DFT results

Mo<sub>2</sub>WTa<sub>3</sub>(110) (P4/mmm), 9.0-Å-thick slab
functional: GAM
average DOS within approximately ±0.2 eV of the Fermi level: 0.862 states/eV per atom

bcc elemental tantalum
functional: HSE06
average DOS within approximately ±0.2 eV of the Fermi level: 1.025 states/eV per atom
mean Fermi velocity ⟨v<sub>F</sub>⟩: 7.472 10⁵ m/s

VCoNi2Si5 (Imm2)
functional: TM
average DOS within approximately ±0.2 eV of the Fermi level: 0.393 states/eV per atom

PtIr<sub>3</sub>(110) (P4/mmm), 5.8-Å-thick slab
functional: r2SCAN+SOC
average DOS within approximately ±0.2 eV of the Fermi level: 1.220 states/eV per atom

Ga<sub>2</sub>RuCa(11-20) (R-3m), 8.4-Å-thick slab
functional: HSE06
average DOS within approximately ±0.2 eV of the Fermi level: 0.425 states/eV per atom

Ir<sub>3</sub>V(0001) (P6<sub>3</sub>/mmc), 4.3-Å-thick slab
functional: r2SCAN+SOC
average DOS within approximately ±0.2 eV of the Fermi level: 1.171 states/eV per atom

AlGa<sub>2</sub>Pd<sub>2</sub>(11-20) (P-3m1), 8.4-Å-thick slab
functional: optPBE-vdW
remark: doubtful
average DOS within approximately ±0.2 eV of the Fermi level: 0.422 states/eV per atom

BaMgAg (P4/nmm), (100) surface, 11.7 Å film
functional: PBEsol
remark: doubtful
average DOS within approximately ±0.2 eV of the Fermi level: 0.757 states/eV per atom

AgSr<sub>2</sub>(001) (C2/m), 15.0-Å-thick slab
functional: rev-vdW-DF2
average DOS within approximately ±0.2 eV of the Fermi level: 0.751 states/eV per atom

Al<sub>3</sub>CuPd<sub>2</sub>(101) (P4/mmm), 8.6-Å-thick slab
functional: TM
average DOS within approximately ±0.2 eV of the Fermi level: 0.422 states/eV per atom

Sc<sub>2</sub>YS<sub>3</sub>(10-10) (P-3m1), 9.6-Å-thick slab
functional: LDA
average DOS within approximately ±0.2 eV of the Fermi level: 0.661 states/eV per atom

MoW<sub>2</sub>, (101) film, ~12 Å thick ({310} of the parent cubic lattice), outermost W replaced by Cr
functional: optB86b-vdW
average DOS within approximately ±0.2 eV of the Fermi level: 0.840 states/eV per atom
spin polarization ratio near the Fermi energy: 17.93 %
largest local spin magnetic moment μ<sub>spin</sub>: 1.730 μB

InTi<sub>3</sub>N(010) (C2/m), 6.2-Å-thick slab
functional: r²SCAN
average DOS within approximately ±0.2 eV of the Fermi level: 0.891 states/eV per atom

Pt<sub>3</sub>W(001) (Pmmn), 9.7-Å-thick slab
functional: HSE06
average DOS within approximately ±0.2 eV of the Fermi level: 0.470 states/eV per atom

IrNb, (101) film, thickness ≈ 9 Å, Ta substituted for the outermost Nb
functional: HSE06
average DOS within approximately ±0.2 eV of the Fermi level: 0.634 states/eV per atom

Ni<sub>8</sub>ScP<sub>2</sub>(001) (C2/m), 20.2-Å-thick slab
functional: r2SCAN+rVV10
average DOS within approximately ±0.2 eV of the Fermi level: 0.671 states/eV per atom